Crystal  Symmetry  System  Method  Formation energy [eV/atom]
CuGa2Si2  P-4m2  -  DFT (r2SCAN)  0.15
Ca2Bi2P3O12Cl  P1  -  r2SCAN+rVV10  -2.47
GeNbSb2O5  P21  ISPIN = 1  r2SCAN+rVV10  -1.81
MnFe4W3O16  C2  -  r2SCAN+U  -1.98
InMg2O4  P21/m  -  DFT (r2SCAN)  -2.26
WVBa2O6  Fm-3m  -  hybrid DFT (HSE06)  -2.76
NbCoN2  P63mc  -  DFT (r2SCAN)  -0.55
RuFe15Nb8  R-3m  -  DFT (r2SCAN)  -0.03
CsLiSn2  Fd-3m  -  DFT (r2SCAN)  -0.37
ordered Be2GaGe1.5Si0.5N5  C2  -  r2SCANh  -0.85
FeHf  Pm-3m  -  DFT (r2SCAN)  -0.13
ZrAsF  P21/c  -  r2SCAN+rVV10  -2.31